Calculated properties

At the r²SCAN+rVV10 level, initially bare β-Si3N4(10-10), after adsorbing 6.8 HBr per nm² (1.32 nm² cell) (remark: a rebuilt layer, which a real surface needn't reach; from a provisional projection) shows an average ICOHP of the Br-Si bonds for added Br coordinated to 1 Si of -6.41 eV and an average covalent bond order ICOBI between Br and Si for newly added Br bonded to 1 Si of 0.86.